Simulation summary

Al7BN8 in Cm, Au_i defect, an ordered alloy by DFT-HSE06 (remark: a lower state may be missing; this method missed its lab check) => upper limit of the stable charge-state range 1 e
the reaction (CH3)2NNH2* → N(CH3)2* + NH2* on Ir(111) precovered with 7.8 NH per nm², 1.03 nm² cell by RPBE//rev-vdW-DF2 (remark: the layer has a lower arrangement that the search missed; it binds differently on the clean surface) => difference in gas-referenced transition-state energy between the covered and clean surfaces (covered − clean) 1.99 eV
hydroxylated monoclinic HfO2(001), with 7.6 bridging OH per nm², Mo atom (in MoO2; bonded to 2 O, and to 3 O of the surface) of the adsorbed product of the step O-H* + O-MoO2Cl* → (O)2MoO2* + HCl (earlier: MoO2Cl2 binds at O-H and loses Cl as HCl), coverage 0.95 per nm² by r2SCAN ΔSCF on r2SCAN+rVV10 geometries (remark: not checked against measurements; the product may have lower forms; less sure for a transition metal in a compound) => Mo 3d5/2 core-level shift excluding final-state screening (vs. Mo coordinated to 2 O and 2 Cl in MoO2Cl2 gas) -0.52 eV
Mn(C11H12N)(CO)3(cr), molecular crystal, space group P-1, 2 formula units per primitive cell by r2SCAN+rVV10//rev-vdW-DF2 (remark: the same calculation in rev-vdW-DF2 missed its lab check on differences between like compounds; melting and decomposition are ignored) => log₁₀(P_sat/Pa) at 25 °C -4.0, log₁₀(P_sat/Pa) at 75 °C -1.0, log₁₀(P_sat/Pa) at 125 °C 1.2, log₁₀(P_sat/Pa) at 175 °C 2.9, subl. temp. (VP = 1 mmHg) 424 K